Formula	Symmetry	System	Functional	Remark	Result
Ca2NH	P-3m1	-2% uniaxial strain along [0001]	GW (G0W0 from PBE)	doubtful: the result may have an error that comes from the set-up or the analysis	computed band gap 2.10 eV
Ti3Se4Te2	P-3m1, trigonal	constrained to the Sn3Se4Te2 lattice	rev-vdW-DF2	-	average nearest-neighbour interatomic distance 2.704 Å; Ti-site bond length averaged over the 6 nearest neighbours 2.705 Å